First-principles data

monoclinic HfO2 in P21/c, In on Hf's site next to N on O's site, charge +3, spin 1/2, on the O site with 3 Hf at a mean 2.08 Å, about C1 symmetry, nucleus: Hf with 7 O at 2.02 to 2.24 Å and 1 N at 2.58 Å, 2.58 Å from the atom with the most spin; DD-PBE0 on HSE06 geometries (remark: the isotropic part lacks core polarization); A_iso(¹⁷⁷Hf): 15.5 MHz; ¹⁷⁷Hf anisotropic hyperfine parameter b (A∥ = a + 2b): 1.06 MHz